compound, space group, theory, result
barium praseodymium cobalt sulfide (BaPr₂CoS₅), I4/mcm, DFT-r2SCAN, B0 66 GPa
La₄MgAg₃ intermetallic, Pmmm, DFT-r2SCAN, V/N 28.6 Å³/atom